Computed values

| crystal | case | theory | remark | ¹¹⁵In nuclear quadrupole coupling constant (C_Q) [MHz] |
|---|---|---|---|---|
| InGaZnO4 quenched into the amorphous state at 3 K ps⁻¹ | In atom (bonded to 5 O; 3.83 Å from the defect) at an O vacancy holding one H (charge +1; as H on metal; the missing O was bonded to 3 Ga; nearest metals Ga at 1.6 Å, Ga at 2.1 Å, Ga at 2.7 Å, Ga at 2.8 Å and In at 3.3 Å) | LAK on r2SCAN geometries | such values missed their lab check, which had only other elements; a learned potential made the glass; includes a lasting rearrangement of the glass | -293 |